Simulation summary

Within LDA, HgZn6Se3Te4 in R3m (remark: doubtful: it includes the strain energy of another functional's geometry) is found to have a formation energy of -0.43 eV/atom.
Within SevenNet-0 (machine-learned potential), Pt3Mo in I4/mmm is found to have a lowest optical phonon at the zone centre (negative if imaginary) of 69.97 cm⁻¹.
Within HSE, Y2NbVO8 in I-4 is found to have a calculated band gap of 4.61 eV.
Within PET-OMat-S (machine-learned potential), Cu2RhMg3 in P-3m1 is found to have an elastic constant C44 of 25.58 GPa, a Poisson's ratio (Hill average) of 0.345, a longitudinal speed of sound in a polycrystal of 4.751 km/s, a transverse speed of sound in a polycrystal of 2.310 km/s and an elastic Debye temperature of 310.9 K.
Within HSE, GaPt2Zn4Si in P-6m2 is found to have a volume of 15.5 Å³/atom.
CsRbNaAlH6 in F-43m (+1% biaxial strain in the (001) plane) was studied in HISS, where its calculated band gap equals 3.72 eV.
CaLaAgCu in F-43m was studied in r2SCAN+D3(BJ) (remark: doubtful: it includes the strain energy of another functional's geometry), where its formation energy equals -0.18 eV/atom.
Mo2PtWS8 in P-6m2 was studied in r2SCAN+D3(BJ), where its volume equals 18.3 Å³/atom.
Hf2ZrNb6Mo3 in Cmmm was studied in MACE-MPA-0 (machine-learned potential), where its volume equals 18.4 Å³/atom.
Within PBEsol+DMFT, NiCoPd2Ca2P4 in C222 is found to have a largest lasting moment of a d shell in the paramagnet of 0.703 μB, a largest instantaneous moment of a d shell of 1.493 μB and a mass enhancement of the quasiparticles of 1.778.
Within PBEsol on HSE06 bands+SOC, Ca2SrSb2 in P-3m1 is found to have an electron mobility at 300 K (mean over directions) of 43.33 cm²/(V s), an electron mobility at 300 K (in the basal plane) of 50.12 cm²/(V s), an electron mobility at 300 K (along c) of 29.76 cm²/(V s), a hole mobility at 300 K (mean over directions) of 39.75 cm²/(V s), a hole mobility at 300 K (in the basal plane) of 22.18 cm²/(V s) and a hole mobility at 300 K (along c) of 74.89 cm²/(V s).
Sc3N2 in P-3m1 was studied in HSE (remark: without LO-TO splitting), where its highest zone-center phonon frequency equals 552 cm-1.
ZnCu2GeSeS3 in Cm was studied in HSE, where its calculated band gap equals 1.46 eV.
Within GGA-PBEsol, HfSeH2 in I4mm is found to have a static dielectric constant of 11.9.
NiLaO2 in P4/mmm ((100) in-plane biaxial strain of -3%, no out-of-plane cell relaxation) was studied in HSE (remark: doubtful), where its lowest optical phonon at the zone centre (negative if imaginary) equals -94.82 cm⁻¹.
Si3C in Pmn2_1 ((100) in-plane biaxial strain of -1.5%) was studied in GGA-PBEsol, where its density of states within about 0.2 eV of the Fermi level equals 0.084 states/eV per atom, its energy relative to the unstrained cell equals 5.837 meV/atom and its mean in-plane stress, positive in tension equals -4.671 GPa.
ordered Sr0.5Ca0.5IrFeSi2 in C222 was studied in HSE, where its volume equals 16.6 Å³/atom.
Within HSE, Au2Y3Si in P4/mmm (remark: doubtful: it includes the strain energy of another functional's geometry) is found to have a formation energy of -0.77 eV/atom.
Within r²SCAN, MgZrFe4 in F-43m (remark: without LO-TO splitting) is found to have a highest zone-center phonon frequency of 303 cm-1.
Sn3InAgAu in Pmm2 was studied in HISS, where its volume equals 24.8 Å³/atom.
Within GGA-PBEsol, Zn4BeS4Te in R3m (-3.6% uniaxial strain parallel to [11-20]) is found to have a volume of 19.5 Å³/atom.
IrMoTa2 in Fm-3m was studied in GGA-PBEsol (remark: without LO-TO splitting), where its highest zone-center phonon frequency equals 228 cm-1.
LaPdSi in P-6m2 (+2.4% uniaxial strain along [1-100], other dimensions held) was studied in PET-MAD-S 1.6 (machine-learned potential) (remark: without LO-TO splitting), where its highest zone-center phonon frequency equals 256 cm-1.
Mn3CrHf2 in R-3m was studied in TASK, where its net magnetic moment equals 1.67 μB/atom.
PtN2O2 in R-3m (P = 2 GPa) was studied in SevenNet-l3i5+D3(BJ) (machine-learned potential), where its lowest optical phonon at the zone centre (negative if imaginary) equals -122.1 cm⁻¹.
Within r²SCAN, ordered Ba0.5Sr1.5MgAs2 in Cm (-0.75% uniaxial strain parallel to [001]) is found to have a calculated smallest direct gap of 1.515 eV.
Within MACE-MPA-0 (machine-learned potential), BAl4PSb4 in R3m is found to have an elastic constant C44 of 24.55 GPa, a Poisson's ratio (Hill average) of 0.318, a Vickers hardness (empirical estimate) of 3.933 GPa, a longitudinal speed of sound in a polycrystal of 4.851 km/s, a transverse speed of sound in a polycrystal of 2.507 km/s and an elastic Debye temperature of 283.8 K.
VHfS3Se in P3m1 was studied in SCAN+rVV10, where its volume equals 20.8 Å³/atom.
Within PBEsol+SOC, CuNbSe2 in P6_3mc is found to have a density of states within about 0.2 eV of the Fermi level of 0.079 states/eV per atom.
MgFePt2 in P4/mmm (-0.5% biaxial strain in the (001) plane) was studied in HSE, where its calculated band gap equals 0.00 eV.
Sr2N2Cl in C2/c was studied in HSE, where its volume equals 20.0 Å³/atom.
alpha-oxygen (O) (P = 1.5 GPa) was studied in rVV10, where its largest spin moment on one atom equals 0.645 μB.